Simulation summary

According to RPBE, scandium nitride (ScN) (Fm-3m) (fully relaxed (111)[11-2] shear deformation) (remark: not checked against measurements; in r2SCAN an instability sets in before the peak) has an engineering shear strain at peak shear stress of 42 %.

According to r²SCAN, purple plague (AuAl2) (Fm-3m) (fluorite structure, (111)[11-2] shear, other stress components relaxed) (remark: not checked against measurements; in r2SCAN an instability sets in before the peak) has an engineering shear strain at peak shear stress of 24.5 %.

At the r²SCAN level, indium oxide (In2O3) (Ia-3) (bixbyite (Ia-3), shear system (011)[11-1] with the other five stress components relaxed) (remark: not checked against measurements; earlier instabilities weren't tested) shows an engineering shear strain at peak shear stress of 24.5 %.

According to r²SCAN, aluminum nitride (AlN) (F-43m) (fully relaxed (111)[1-10] shear deformation) (remark: not checked against measurements) has an engineering shear strain at peak shear stress of 30.2 %.

At the RPBE level, calcium oxide (CaO) (Fm-3m) (fully relaxed (110)[1-10] shear deformation) (remark: not checked against measurements; in r2SCAN an instability sets in before the peak) shows an engineering shear strain at peak shear stress of 24.5 %.